We ran r2SCAN+rVV10 on Se2SnSr in Cm, no. 8 and found that its polar well depth ΔE per atom (upper bound) is 10.8 meV/atom and its nonpolar reference energy per atom above the polar state is 10.8 meV/atom. We ran r2SCAN+rVV10 on Sr2ZnBiSb in Cmc21 and found that its polar well depth ΔE per atom (upper bound) is 49.9 meV/atom and its nonpolar reference energy per atom above the polar state is 49.9 meV/atom. When BaSeTe in C2, no. 5 is calculated with r2SCAN+rVV10, the polar well depth ΔE per atom (upper bound) is 19.0 meV/atom and the nonpolar reference energy per atom above the polar state is 19.0 meV/atom. We ran r2SCAN+rVV10 on Bi2CaSrZn in Cmc21, no. 36 and found that its polar well depth ΔE per atom (upper bound) is 38.7 meV/atom and its nonpolar reference energy per atom above the polar state is 38.7 meV/atom.